A pair made of S at the O position and Ga at the Si position in alpha-quartz SiO<sub>2</sub> (charge state -1) was studied in r²SCAN, where its Bader effective charge of an individual O atom at a distance of 2.3 Å from the defect center equals -1.50 e, its Bader effective charge of an individual O atom at a distance of 2.4 Å from the defect center equals -1.50 e, its Bader effective charge of an individual O atom at a distance of 2.5 Å from the defect center equals -1.49 e, its Bader effective charge of an individual Si atom at a distance of 2.6 Å from the defect center equals 3.14 e, its Bader effective charge of an individual O atom at a distance of 3.1 Å from the defect center equals -1.63 e and its Bader effective charge of an individual Si atom at a distance of 3.2 Å from the defect center equals 3.24 e.